When the vacancy in alpha-Ti [P6_3/mmc, no. 194] (most stable configuration on the diffusion path) is calculated with r2SCAN (remark: the same calculation in PBEsol missed its lab check), the relaxation volume is -6.6 Å³.
We ran r2SCAN on polar orthorhombic (Pca21) HfO2 with Zr on 75% of the cation sites, with the dopants filling adjacent cation planes in turn, normal to the polar phase's c axis (stress-free, Zr24Hf8O64 cell) and found that its lattice constant a is 5.276 Å, its lattice constant b is 5.061 Å and its lattice constant c is 5.088 Å.
When the reaction NH2NH* → NH2* + NH* on Ru(10-15) is calculated with harmonic transition-state theory on optB88-vdW//rev-vdW-DF2 (remark: the same calculation in rev-vdW-DF2 missed its lab check on barriers), the log10 of the forward rate constant in s⁻¹ (200 °C) is 8.7, the log10 of the forward rate constant in s⁻¹ (300 °C) is 9.6, the log10 of the forward rate constant in s⁻¹ (400 °C) is 10.2 and the log10 of the backward rate constant in s⁻¹ (300 °C, per site at unit coverages) is -8.7.
We ran optB88-vdW//PBE0-D3(BJ) on the gas-phase reaction MoOBr2 → MoOBr + Br (remark: not checked against measurements) and found that its reaction enthalpy at 298 K is 378.1 kJ/mol.
We ran HSE06 on r2SCAN+rVV10 geometries on Pca2₁ ZrO2 with 6.25% Sc on cation sites, compensated by vacancies on 1.56% of O sites ((111) film with ε_xx = ε_yy = +3% in the film plane, one Zr30Sc2O63 SQS supercell, homogeneous reversal via space group Pbcm, O atoms traversing the cation planes) (remark: the polar phase is strongly distorted) and found that its calculated band gap (at the transition state) is 4.80 eV.
When a native Al interstitial in CuAl2 [I4/mcm, no. 140] is calculated with r2SCAN + transition-state theory with r2SCAN vibrations (remark: this method missed its lab check on diffusion in compounds; its lowest form is Al on Cu's site plus Cu interstitial), the log10 of the defect's own diffusion coefficient in cm²/s at 300 °C (in the basal plane) is -9.9.
When a Zn atom (neighbours O at 1.93, 1.97 and 2.02 Å; H at 2.25 Å; nearest metal Zn at 2.89 Å; 2.18 Å from the defect) at an O vacancy holding one H (charge 0; as H on metal; the missing O was bonded to 1 Ga and 3 Zn; nearest metals Ga at 1.8 Å, Zn at 2.1 Å, Zn at 2.2 Å, Zn at 3.0 Å and Ga at 3.3 Å) in amorphous Ga-Zn oxide (Ga:Zn = 1:2) is calculated with HSE06 on r2SCAN geometries (remark: a learned potential made the glass; this form is never the stable one in HSE06), the net s spin on the atom (in its PAW sphere) is 0.020 electrons, the net p spin on the atom (in its PAW sphere) is 0.015 electrons and the net d spin on the atom (in its PAW sphere) is 0.013 electrons.
When Sb replacing Nb in zeta-Nb2O5 (μ_i = μ_i(pure element) for every species) is calculated with HSE06 (remark: a hybrid suits this metal reservoir poorly; not checked against measurements), the formation energy with Fermi level in mid gap is 5.12 eV, the most stable charge with Fermi level in mid gap is 0.00 e and the formation energy with Fermi level at valence band top (charge 0) is 5.12 eV.
We ran PBEsol on rescaled r2SCAN geometries on a free-standing 1.11 nm thick (0001) film of MoP [P-6m2] (7 atomic layers, both faces P-terminated) (remark: this method missed its lab check on elements' work functions) and found that its work function is 5.45 eV.
We ran ωB97M-V//ωB97X-D3(BJ) on the exit-channel complex of the gas-phase InF3 + SiH2Cl2 → InClF2 + SiH2ClF ligand exchange (singlet spin state) (remark: not checked against measurements) and found that its enthalpy at 298 K relative to the separated reactants is -171.1 kJ/mol.
We ran PBEsol on wurtzite GaN with In on 33.3% of the cation sites ((0001) film at -1% biaxial strain, one quasi-random Ga32In16N48 cell) (remark: not checked against measurements) and found that its lattice constant a is 3.266 Å and its lattice constant c is 5.391 Å.
We ran transition-state theory on r2SCAN+rVV10 on the etch step (*C)3SiH + HF(g) + H2O(g) → (*C)3SiF + H2(g) + H2O(g) (HF replacing H, with H2O as the proton's relay) on 4H-SiC(0001), with one H on each top Si atom (0.98 nm² cell) (remark: this method missed its lab check on barriers; on the hexagonally stacked one of this polytype's two terraces) and found that its log10 of the rate constant of crossing the barrier in s⁻¹ (from the adsorbed state, 25 °C) is -12.0, its log10 of the rate constant of crossing the barrier in s⁻¹ (from the adsorbed state, 250 °C) is -2.6 and its log10 of the rate constant of crossing the barrier in s⁻¹ (from the adsorbed state, 600 °C) is 2.3.
We ran BEEF-vdW on rev-vdW-DF2 geometries on an ordered monolayer of the carboxylic acid C11H5F17O2 (R-COOH → RCOO* + H*, R = 1H,1H,2H,2H-perfluorodecyl, H* on a surface anion) on ZrO2(-111) (monoclinic, clean surface) (molecular coverage 3.38 nm⁻², 3 per periodic cell) (remark: not checked against measurements) and found that its reaction energy per molecule (from the uncoated surface and the gas, negative if favourable) is -2.58 eV.
When the surface reaction H2O_ads → OH_ads + H_ads on Mo(110) with 10.7 × 10¹⁴ cm⁻² of preadsorbed F (surface cell area 1.12 nm²) is calculated with harmonic transition-state theory on RPBE//rev-vdW-DF2 (remark: the layer has a lower arrangement that the search missed; the barrier may be too high, as the path starts above the reactants' lowest state), the log10 of the forward rate constant in s⁻¹ (200 °C) is 4.3, the log10 of the forward rate constant in s⁻¹ (300 °C) is 5.9, the log10 of the forward rate constant in s⁻¹ (400 °C) is 7.0 and the log10 of the backward rate constant in s⁻¹ (300 °C, per site at unit coverages) is -2.6.
We ran ωB97M-V/SMD//B3LYP-D4 on the Si-Si cleavage reaction between F⁻(aq) and the Si(SiH3)2(OH)-SiH3 cluster model of silicon (1 further explicit water, etchant at 1 mol/L, associative path) (remark: this method missed its lab check; B3LYP-D4 and ωB97M-V disagree, so the saddle may be misplaced; with so few waters the separated reactants lie too high, so the etchant seems too reactive) and found that its Gibbs energy barrier at 25 °C (largest rise from the reactants or any minimum reached first) is 30.4 kJ/mol, its log10 of the Eyring rate per bond in s⁻¹ (25 °C, 1 mol/L of etchant) is 7.5 and its log10 of the second-order Eyring rate constant per bond in L mol⁻¹ s⁻¹ (25 °C, dilute limit) is 9.4.
We ran transition-state theory on r2SCAN+rVV10 on the reaction N-H* + Hf(OtBu)4 → N-Hf(OtBu)3* + tBuOH (Hf(OtBu)4 = tetrakis(tert-butoxo)hafnium) at a full inhibitor layer of butanal (bound by butanal → C4H8O*; 0.9 per nm²) on amorphous Si3N4 with 4.3 NH2 and 4.3 NH per nm² (1.16 nm² cell, gas at 10 Pa) (remark: not checked against measurements; an unconfirmed saddle; crowded by its periodic images; its edge-sharing tetrahedra may be unusually reactive; one patch of a glass that a learned potential made; the separated products may be too high; the slab has a lower form; with estimated vibrations) and found that its log10 of the net rate per site in s⁻¹, ignoring competing reactions (150 °C) is 2.3, its log10 of the net rate per site in s⁻¹, ignoring competing reactions (250 °C) is 0.5 and its log10 of the net rate per site in s⁻¹, ignoring competing reactions (350 °C) is -0.7.
We ran HSE06-D3(BJ)//r2SCAN+rVV10 on bis(ethylbenzene)molybdenum adsorbed on a full inhibitor layer of (dimethylamino)trimethylsilane (bound by SiMe3(NMe2) + H* → SiC3H9* + C2H7N; 2.7 per nm²), less one molecule per cell, on OH-terminated amorphous Al2O3 (7.2 OH nm⁻²) (1.11 nm² supercell) (remark: not checked against measurements; crowded by its periodic images; one patch of a glass that a learned potential made; the slab has a lower form) and found that its molecular adsorption energy (negative if bound) is -1.06 eV.
When a free-standing (01-11) film of 4 cation layers cut from hexagonal (P-3m1) La2O3 (indices based on a 3.9 × 3.9 × 6.1 Å unit cell, bare surfaces) is calculated with r2SCAN+rVV10 (remark: not checked against measurements; the k-mesh can miss a band edge), the ionisation energy (mean of both faces) is 5.05 eV, the electron affinity (mean of both faces) is 1.21 eV and the calculated band gap (counting any surface states) is 3.84 eV.
When gaseous AlCl(NHtBu) (name: (tert-butylamido)chloroaluminium) is calculated with CCSD(T)//ωB97X-D3(BJ) (remark: not checked against measurements), the vertical ionization energy is 7.92 eV, the adiabatic ionization energy (the cation is rearranged) is 6.59 eV, the vertical electron affinity is 1.26 eV, the adiabatic electron affinity is 1.76 eV and the anion vertical detachment energy is 2.21 eV.
We ran r2SCAN on wurtzite AlN containing 12.5 at.% scandium relative to total cations (zero pressure, single Al42Sc6N48 SQS realization, uniform (no nucleation or domain walls) switching through the layered hexagonal structure) and found that its spontaneous polarization (half the charge switched along c) is 126.7 μC/cm².
When WCl5 adsorbed on dehydrated a-SiO2 with strained, exposed Si sites and a free OH density of 1.4 nm⁻² (undissociated, 0.69 molecules/nm²) is calculated with r2SCAN+rVV10 (remark: one small patch, and a learned potential made the glass; the surface is metastable, as it has a lower form; at best metastable, as a reacted form is lower in r2SCAN+rVV10; a bond of the surface opens), the net Bader charge on the adsorbate is -0.26 e, the vacuum level shift on adsorption is 1.55 eV and the magnitude of the adsorbate's Hirshfeld spin moment is 0.98 μB.
When a surface Ru atom (bonded to 6 Al and 4 Ru, and to 2 F of the adsorbate; 0.1 Å above the adsorbate-free surface's top heavy atom) beside reacted CF3 (split into CF (on Ru) and 2 × F (on Al and Ru)) on RuAl(110) (clean surface) (at a coverage of 1.00/nm²) is calculated with RPBE ΔSCF on r2SCAN+rVV10 geometries (remark: its lab check passed, but had no case like this; other products may be lower), the core-level Ru 3d5/2 binding-energy shift (relative to the substrate's own line) is -0.13 eV.
We ran HSE06 ΔSCF on the mean line of the regular O atoms inside the amorphous Al2O3 in a stack of o-Hf0.5Zr0.5O2(100)/a-Al2O3 heterostructure (remark: one small model of the interface; the alloy is an ordered stand-in; includes this model's interface dipole) and found that its core-level O 1s binding-energy shift (relative to the mean line inside the orthorhombic Hf0.5Zr0.5O2) is 0.87 eV.
We ran ωB97M(2)//PBE0-D3(BJ) on the gas-phase reaction AlF3 → AlF2 + F (remark: not checked against measurements) and found that its reaction enthalpy at 298 K is 632.5 kJ/mol.
When Zn-Zr co-doped wurtzite AlN with 4.17% Zn and 4.17% Zr on the cation sites (zero pressure, single Al44Zn2Zr2N48 SQS realization, uniform (no nucleation or domain walls) switching through the layered hexagonal structure) is calculated with r2SCAN+rVV10 (remark: this method missed its lab check; real films switch at far lower fields), the intrinsic coercive field from the path's steepest slope (forward) is 28.0 MV/cm and the intrinsic coercive field from the path's steepest slope (backward) is 28.0 MV/cm.
When a substrate-free HfO2 film with a thickness of 8 cation layers, cut parallel to the (011) plane of the polar Pca21 crystal (polar axis ∥ c, 1 O removed and 1 NH put in instead at each surface of a 37 Å² cell) is calculated with r2SCAN+rVV10 (remark: not checked against measurements; it may have no barrier to the lower form; only metastable), the change from the bulk in the spacing between cation layers 1 and 2 (counted from the polarization's positive face) is -22.1 %, the change from the bulk in the spacing between cation layers 2 and 3 (counted from the polarization's positive face) is 12.1 %, the change from the bulk in the spacing between cation layers 3 and 4 (counted from the polarization's positive face) is -2.6 %, the change from the bulk in the spacing between cation layers 4 and 5 (counted from the polarization's positive face) is 12.7 %, the change from the bulk in the spacing between cation layers 5 and 6 (counted from the polarization's positive face) is -13.0 % and the change from the bulk in the spacing between cation layers 6 and 7 (counted from the polarization's positive face) is 8.3 %.
We ran r2SCAN+rVV10 on the reaction GeH4(g) → GeH3* + H* (dissociative adsorption) at two neighbouring rebonded atoms at a step's foot (bare Si and bare Si) on clean silicon (001) 2×1 surface with SB steps of the rebonded type (4.73 nm² surface cell) (remark: other bonds change too; the steps were kept buckled, though a level form with spins is lower in some methods) and found that its zero-point correction to the activation barrier (from the adsorbed state) is -0.04 eV and its zero-point correction to the adsorption energy before reaction is 0.03 eV.
We ran PBEsol on NiAl [Pm-3m, no. 221] (pulled along [100] under a steady isostatic pressure of 4 GPa, otherwise free to deform, stress and strain zeroed after pressurization) and found that its true tensile stress (at 30% tensile strain) is 21.0 GPa, its true tensile stress (at 32.5% tensile strain) is 24.6 GPa, its true tensile stress (at 35% tensile strain) is 28.1 GPa and its true tensile stress (at 37.5% tensile strain) is 31.5 GPa.
We ran r2SCAN+rVV10 on a free-standing (11-20) film of 10 cation layers cut from wurtzite (P63mc) ZnO (with 1 HF taken up on each face per 29 Å² cell) (remark: not checked against measurements) and found that its mean bond length of F bound to 1 cation (at the surface) is 1.89 Å, its mean Bader charge of F bound to 1 cation (at the surface) is -0.77 e, its mean bond length of O bound to 3 cations (at the surface) is 1.88 Å, its mean Bader charge of O bound to 3 cations (at the surface) is -1.22 e, its mean bond length of OH bound to 3 cations (at the surface) is 2.02 Å and its mean Bader charge of OH bound to 3 cations (at the surface) is -0.61 e.
When Zr(NEtMe)4 adsorbed on bare anatase TiO2(101) (undissociated, 0.52 molecules/nm²) is calculated with r2SCAN+rVV10 (remark: partly dissociated, with a bond stretched by over 18%), the deformation energy of the surface is 2.89 eV, the deformation energy of the adsorbate is 4.56 eV, the interaction energy of the deformed adsorbate and surface is -10.71 eV and the nonlocal dispersion term of the adsorption energy is -1.34 eV.
We ran ωB97M-V//ωB97X-D3(BJ) on F atom loss from gas-phase AlF(OH)2⁻ to give Al(OH)2⁻ (remark: not checked against measurements) and found that its dissociation energy at 0 K is 5.47 eV.
When an isolated pair of neutral Li and V atoms (lowest electronic state found, the interaction energy over the bare nuclei's repulsion) is calculated with scalar-relativistic r2SCAN (remark: not checked against measurements), the screening function (0.3 Å apart) is 0.210, the screening function (0.35 Å apart) is 0.168, the screening function (0.4 Å apart) is 0.136 and the screening function (0.45 Å apart) is 0.111.